Simulation summary

1. an O vacancy with added H and F near the interface of amorphous Al2O3 on β-Ga2O3(-201), 1.1 Å into the β-Ga2O3 from interface 1: HISS (remark: one site in one model; its depth differs with its charge; not checked against measurements) H + F binding energy vs. free atoms, positive when bound, at fixed charge state +2 8.68 eV, binding energy (positive if bound) relative to a free H atom and a free F atom (Fermi level at the VBM of β-Ga2O3) 8.68 eV, binding energy (positive if bound) relative to a free H atom and a free F atom (Fermi level at mid-gap of β-Ga2O3) 8.68 eV, binding energy (positive if bound) relative to a free H atom and a free F atom (Fermi level at the CBM of β-Ga2O3) 4.22 eV